ZrTi3Te8, two-dimensional structure
functional: mBEEF
E_vac − EF: 5.2 eV

OsO2Cl2, two-dimensional structure
functional: DFT (LDA)
E_vac − EF: 7.1 eV

tetragonal Ag8In (I4/mmm)
functional: DFT (r2SCAN)
average volume per atom: 18 Å³ per atom

hexagonal Ti6AuAs2 (P-62m), (10-10) surface, d_slab = 18.2 Å
functional: DFT (PBEsol)
E_vac − EF: 4.0 eV